monoclinic V10TaZr [C2/m] by HSE06 (remark: doubtful: it includes the strain energy of another functional's geometry) => E_form 0.11 eV per atom
tetragonal Zr2C [P42/mnm] by r2SCAN => product of resistivity and electron mean free path along the c direction 11.38 10⁻¹⁶ Ω m²